Calculated properties

A neutral S atom on Si's site in H-covered Si(001)-2×1, strained by −3.0% in its plane (2.22 nm² cell) was studied in r2SCAN+rVV10 (remark: this method missed its lab check; a carrier lies partly on the slab's underside), where its E_seg(9→4, under a dimer row), negative if favourable equals 0.06 eV and its E_seg from layer 9 to layer 6, negative if favourable equals 0.01 eV.